Bi4S3OCl4 (space group P3m1, no. 156)
functional: r2SCAN+rVV10
remark: doubtful
effective mass of electrons: 0.71 m0

In4BAsP2Sb2 (space group Cm, no. 8)
functional: HSE
remark: doubtful
effective mass of electrons: 0.06 m0

InLaS2 (space group R-3m, no. 166)
functional: TASK
effective mass of electrons: 2.20 m0

CaSrPCl (space group P3m1, no. 156)
functional: mTASK
effective mass of electrons: 0.73 m0

SnInAgTeSe3 (space group P1, no. 1)
functional: r²SCAN
effective mass of electrons: 0.14 m0

TaS2IBr (space group P-1, no. 2)
functional: r2SCAN+D3(BJ)-ATM
effective mass of electrons: 1.21 m0

CdTl2GeS4 (space group I-42m, no. 121)
functional: GGA-PBEsol
effective mass of electrons: 0.43 m0

Ba3GeO5 (space group P-43m, no. 215)
functional: PBEsol+D3
effective mass of electrons: 0.41 m0

YK2O6Cl (space group Fm-3m, no. 225)
functional: r2SCAN+D3(BJ)-ATM
effective mass of electrons: 0.61 m0

Li2SiS3 (space group Cc, no. 9)
functional: HSEsol+SOC
effective mass of electrons: 0.45 m0

NaLa5S8 (space group I-4, no. 82)
functional: SCAN
effective mass of electrons: 0.73 m0

BiCaNa (space group F-43m, no. 216)
functional: mBEEF
effective mass of electrons: 0.14 m0

NaAsS2 (space group C2/c)
functional: GGA-PBEsol
effective mass of electrons: 0.35 m0

CaAl2O4 (space group Fd-3m)
functional: MS0
effective mass of electrons: 0.37 m0

Ag2SrS2 (space group P-3m1, no. 164)
functional: optB88-vdW
effective mass of electrons: 0.15 m0

ZnCd2BeTe4 (space group R3m, no. 160)
functional: r²SCAN
effective mass of electrons: 0.13 m0

RhNaK2F6 (space group Fm-3m, no. 225)
functional: GGA-PBEsol
effective mass of electrons: 1.82 m0

Pb2SrBaBr8 (space group P-1, no. 2)
functional: vdW-DF2
remark: doubtful
effective mass of electrons: 0.63 m0

AlGa2BN4 (space group P3m1, no. 156)
functional: r²SCAN
effective mass of electrons: 0.30 m0

SnHgK2SSe3 (space group Cm, no. 8)
functional: v2-sregTM
effective mass of electrons: 0.21 m0

Pd2TlRbCs2S4 (space group Cm, no. 8)
functional: GGA-PBEsol
effective mass of electrons: 1.69 m0

SnZrCl6 (space group R-3)
functional: HSEsol
effective mass of electrons: 0.62 m0

SnInAgTe4 (space group I-4, no. 82)
functional: r²SCAN
effective mass of electrons: 0.12 m0

B2NP (space group I-42d, no. 122)
functional: LDA
effective mass of electrons: 0.34 m0

HgSrKP (space group F-43m, no. 216)
functional: LDA
effective mass of electrons: 0.19 m0

Ga2AlP2N (space group Cm)
functional: LDA
effective mass of electrons: 0.13 m0

AuIn2LuO6 (space group P-1, no. 2)
functional: HSE
effective mass of electrons: 1.03 m0

Au2AgNaSe2 (space group C2/m, no. 12)
functional: r²SCAN
effective mass of electrons: 0.36 m0

AlIn4SbP4 (space group Imm2, no. 44)
functional: r2SCAN+D3(BJ)
effective mass of electrons: 0.09 m0

MgK2Cl2I2 (space group I4/mmm, no. 139)
functional: TASK
effective mass of electrons: 0.58 m0

BiAlZn2O6 (space group R3, no. 146)
functional: r2SCAN+D4
effective mass of electrons: 0.25 m0

AlRhZrSr (space group F-43m, no. 216)
functional: mBJ
effective mass of electrons: 0.24 m0